DFT results

Formula  Case  Method  Remark  Number of broken back bonds in the cell
initially bare Cu2O(111), after replacing 7.3 O per nm² by 2 Cl each  1.24 nm² cell  r2SCAN+rVV10  a rebuilt layer, which a real surface needn't reach  21
TiO2 (anatase) (001) surface, clean before treatment, with O loss of 5.5 atoms/nm² compensated by 2 Cl per lost O  1.28 nm² slab cell  r2SCAN+rVV10  a rebuilt layer, which a real surface needn't reach; the starting surface has a lower form  3
Si(100)-(2×1), with one Br on each dimer atom, after replacing 3.4 Br per nm² by F  1.18 nm² cell  r2SCAN+rVV10  -  0
pristine rutile GeO2(110) after adsorption of 1.9 HCl/nm²  1.07 nm² slab cell  r2SCAN+rVV10  sensitive to the slab's thickness  0
β-Si3N4(10-10) slab, initially unpassivated, carrying adsorbed hydrogen at an areal density of 9.1 atoms/nm²  1.32 nm² slab cell  r2SCAN+rVV10  a rebuilt layer, which a real surface needn't reach  3
Cl-adsorbed Pd(100) (θ = 19.8 Cl/nm², initially adsorbate-free surface)  1.21 nm² slab cell  r2SCAN+rVV10  a rebuilt layer, which a real surface needn't reach; its electronic state is in doubt; r2SCAN+rVV10's magnetism here may be an artefact  55
12.5 O per nm² adsorbed on Ge(100)-(2×1) with both atoms of every dimer singly capped by H  1.28 nm² slab cell  r2SCAN+rVV10  a rebuilt layer, which a real surface needn't reach  12